compound & symmetry & case & theory & remark & result \\
\hline
tetragonal SmMn2Sn2 & I4/mmm & - & PBEsol & not the ground state & formation energy -0.10 eV atom⁻¹ \\
full-Heusler Co$_{2}$GaZr & Fm$\bar{3}$m, #225 & - & LDA & - & magnetic moment 0.18 μB per atom \\
CaCu3PdZn2 & Fmm2 & +0.8% biaxial strain in the (001) plane & PBEsol & - & cell volume per atom 15.0 Å³/atom \\
ordered Ta$_{0.5}$Nb$_{0.5}$O$_{2}$ & Pmn2$_{1}$, #31 & - & MACE-MPA-0 (machine-learned potential) & without LO-TO splitting & highest Γ-point phonon frequency 624 cm^-1 \\
Hf2Ni2AlAs & I-42d & +2% uniaxial strain along [001] & r²SCAN+rVV10 & doubtful & CBM effective mass 0.53 m₀ \\
Cs4Au2PBi & Amm2 & - & PBEsol & - & hole conductivity effective mass (directional harmonic mean) 0.865 m₀; median photon energy of the optical transitions 2.951 eV \\
Cl$_{6}$KV & F$\bar{4}$3m, #216 & -1% uniaxial strain parallel to [111] & HSE06 & - & a-axis lattice constant 9.873 angstrom; crystallographic density D$_{x}$ 2.090 g/cc; average nearest-neighbour interatomic distance 2.400 angstrom; minimum first-shell distance around K 3.483 angstrom; maximum first-shell bond length around potassium 3.512 angstrom; average transverse strain 0.355 % \\
GaVO$_{4}$ (gallium vanadate) & C2/m, #12 & - & r2SCAN & - & cell volume per atom 11.4 Å³/atom \\